Calculated properties

Task: estimate the PBEsol result for Ga$_{5}$PAs$_{4}$ (R3m, no. 160).
Answer: hole effective mass m$_{h}$* harmonically averaged over directions 0.098 m_0, Hill shear modulus 45.04 GPa, Young's modulus E in the Hill approximation 111.8 GPa, elastic stiffness constant C$_{11}$ 139.8 GPa and elastic stiffness constant C$_{12}$ 42.37 GPa

Q: What does PBEsol give for AgGaSe$_{2}$O$_{8}$ (C2/m, no. 12) (remark: doubtful)?
A: The hole effective mass m$_{h}$* harmonically averaged over directions is 3.243 m_0.

Q: What does r2SCAN give for LiPbBr$_{3}$ (P2$_{1}$/m, no. 11)?
A: The hole effective mass m$_{h}$* harmonically averaged over directions is 2.114 m_0 and the ω$_{max}$(Γ) of the simulation cell is 338.1 cm-1.

Q: What does r2SCAN give for As2SO6 (C2/c) (remark: doubtful)?
A: The hole effective mass m$_{h}$* harmonically averaged over directions is 2.704 m_0.

Task: estimate the PBEsol result for LiTlO$_{2}$ (P3m1, no. 156).
Answer: hole effective mass m$_{h}$* harmonically averaged over directions 0.982 m_0, Hill shear modulus 28.08 GPa, Young's modulus E in the Hill approximation 76.27 GPa, elastic stiffness constant C$_{11}$ 156.6 GPa and elastic stiffness constant C$_{12}$ 84.80 GPa

Task: estimate the SCAN result for SrPb$_{3}$O$_{4}$ (I4mm, no. 107) (remark: doubtful).
Answer: hole effective mass m$_{h}$* harmonically averaged over directions 2.276 m_0

Q: What does PBEsol give for YGaO$_{2}$S (P4mm, no. 99)?
A: The hole effective mass m$_{h}$* harmonically averaged over directions is 0.702 m_0, the Hill shear modulus is 56.37 GPa, the Young's modulus E in the Hill approximation is 145.3 GPa, the elastic stiffness constant C$_{11}$ is 205.7 GPa and the elastic stiffness constant C$_{12}$ is 108.7 GPa.

Q: What does PBEsol give for Mo$_{3}$WO$_{12}$ (P1, no. 1) (remark: doubtful)?
A: The hole effective mass m$_{h}$* harmonically averaged over directions is 1.734 m_0.